DFT results

In3AlN4 in P-43m (+2% biaxial strain in the (001) plane, other dimensions held) was studied in r2SCAN meta-GGA, where its mean distance to the nearest neighbour equals 2.035 Å, its shortest distance from Al to its first shell of neighbours equals 1.943 Å and its longest distance from Al to its first shell of neighbours equals 1.943 Å.

Within r²SCAN+D3(BJ), cinnabar (HgS) in P3221 is found to have a mean distance to the nearest neighbour of 2.388 Å, a lattice constant c of 9.555 Å and a shortest distance from Hg to another atom of 2.388 Å. Experimentally, HgS (P3221) has a = 4.15, c = 9.5 Å (cinnabar).

Within r2SCAN meta-GGA, SrCdCu4O6 in Pmm2 (+3.6% biaxial strain in the (001) plane, other dimensions held) is found to have a mean distance to the nearest neighbour of 1.997 Å, a shortest distance from Cd to its first shell of neighbours of 2.270 Å and a longest distance from Cd to its first shell of neighbours of 2.567 Å.

Within r2SCAN meta-GGA, Rh3Sn in Pm-3m (same cell size and shape as Ni3Sn) is found to have a mean distance to the nearest neighbour of 2.608 Å and a mean distance from the Rh site to its 12 nearest neighbours of 2.608 Å.

Within r2SCAN meta-GGA, Ca4AsTe2Cl in I4/mmm (same cell size and shape as Ca4SbTe2Cl) is found to have a mean distance to the nearest neighbour of 3.032 Å and a mean distance from the As site to its 6 nearest neighbours of 3.039 Å.

Within HSE06 hybrid DFT, CuGaSnTe4 in I-4 (same cell size and shape as CuAlSnTe4) is found to have a mean distance to the nearest neighbour of 2.646 Å and a mean distance from the Ga site to its 4 nearest neighbours of 2.643 Å.

LaS2 in P21/c (same cell size and shape as LaSe2) was studied in r2SCAN meta-GGA, where its mean distance to the nearest neighbour equals 2.687 Å and its mean distance from the S site to its first shell of neighbours equals 2.958 Å.

Within HSE06+D3, 2H-WSe2 ([1-100]–[11-20] shear strain: +2.25%) is found to have a mean distance to the nearest neighbour of 2.506 Å, a shortest distance from W to its first shell of neighbours of 2.506 Å and a longest distance from W to its first shell of neighbours of 2.523 Å.

Within r2SCAN meta-GGA, InBN2 in P-4m2 (+1.5% biaxial strain parallel to (110), zero out-of-plane strain) is found to have a mean distance to the nearest neighbour of 1.803 Å, a shortest distance from In to its first shell of neighbours of 2.136 Å and a longest distance from In to its first shell of neighbours of 2.136 Å.

ordered In0.75Ga0.25Te0.5Se0.5 in R3m ([1-100]–[11-20] shear strain: +2.25%) was studied in r²SCAN+D3(BJ), where its mean distance to the nearest neighbour equals 2.690 Å, its shortest distance from Se to its first shell of neighbours equals 2.556 Å and its longest distance from Se to its first shell of neighbours equals 2.668 Å.

cubic CaSiO3 perovskite in Pm-3m (+4.5% biaxial strain parallel to (110), zero out-of-plane strain) was studied in r2SCAN meta-GGA, where its mean distance to the nearest neighbour equals 1.974 Å, its shortest distance from O to its first shell of neighbours equals 1.826 Å and its longest distance from O to its first shell of neighbours equals 1.866 Å.

In5AlN3P3 in P3m1 ([0001]–[1-100] shear strain: +3.6%) was studied in r2SCAN meta-GGA, where its mean distance to the nearest neighbour equals 2.219 Å, its shortest distance from N to its first shell of neighbours equals 1.880 Å and its longest distance from N to its first shell of neighbours equals 2.276 Å.

ordered Cd0.75Zn0.25Se in Amm2 ([010]–[100] shear strain: +1.2%) was studied in HSE06 hybrid DFT, where its mean distance to the nearest neighbour equals 2.567 Å, its shortest distance from Se to its first shell of neighbours equals 2.497 Å and its longest distance from Se to its first shell of neighbours equals 2.675 Å.

Within r2SCAN meta-GGA, ordered MgSe0.5Te0.5 in R3m (-3.6% biaxial strain parallel to (0001), zero out-of-plane strain) is found to have a mean distance to the nearest neighbour of 2.575 Å, a shortest distance from Te to its first shell of neighbours of 2.686 Å and a longest distance from Te to its first shell of neighbours of 2.734 Å.

Within r2SCAN meta-GGA, PdIn in Pm-3m (+2% biaxial strain parallel to (111), zero out-of-plane strain) is found to have a mean distance to the nearest neighbour of 2.829 Å, a shortest distance from Pd to its first shell of neighbours of 2.829 Å and a longest distance from Pd to its first shell of neighbours of 2.879 Å.

TiNi2Al3 in P-3m1 (same cell size and shape as CoNi2Al3) was studied in r2SCAN meta-GGA, where its mean distance to the nearest neighbour equals 2.376 Å and its mean distance from the Ti site to its 8 nearest neighbours equals 2.596 Å.

BaCaPtO3 in C2/m (same cell size and shape as BaSrPtO3) was studied in HSE06 hybrid DFT, where its mean distance to the nearest neighbour equals 2.190 Å and its mean distance from the Ca site to its 7 nearest neighbours equals 2.567 Å.

Within DFT (PBEsol), LuZr3In2 in P-3m1 (same cell size and shape as HfZr3In2) is found to have a mean distance to the nearest neighbour of 2.919 Å and a mean distance from the Lu site to its 14 nearest neighbours of 3.219 Å.

AgSc3As2Se2 in P-4m2 (same cell size and shape as AgAl3As2Se2) was studied in r2SCAN meta-GGA, where its mean distance to the nearest neighbour equals 2.484 Å and its mean distance from the Sc site to its 4 nearest neighbours equals 2.493 Å.

Within DFT (PBEsol), GdRu2 in Fd-3m (same cell size and shape as GdFe2) is found to have a mean distance to the nearest neighbour of 2.664 Å and a mean distance from the Ru site to its 6 nearest neighbours of 2.519 Å.

Within HSE06+D3, 3R-InSe (under uniaxial strain of -3% in the [1-100] direction, other dimensions fixed) is found to have a mean distance to the nearest neighbour of 2.618 Å, a shortest distance from Se to its first shell of neighbours of 2.617 Å and a longest distance from Se to its first shell of neighbours of 2.629 Å.

Within r2SCAN meta-GGA, LaSF in P-6m2 (same cell size and shape as LaSeF) is found to have a mean distance to the nearest neighbour of 2.683 Å and a mean distance from the S site to its 12 nearest neighbours of 3.206 Å.

Cu2Au in Immm (same cell size and shape as Pd2Au) was studied in r2SCAN meta-GGA, where its mean distance to the nearest neighbour equals 2.762 Å and its mean distance from the Cu site to its 12 nearest neighbours equals 2.810 Å.

Ta4ZrNbW2Co4 in Amm2 (+1.5% biaxial strain in the (001) plane, other dimensions held) was studied in r2SCAN meta-GGA, where its mean distance to the nearest neighbour equals 2.577 Å, its shortest distance from Nb to its first shell of neighbours equals 2.636 Å and its longest distance from Nb to its first shell of neighbours equals 3.267 Å.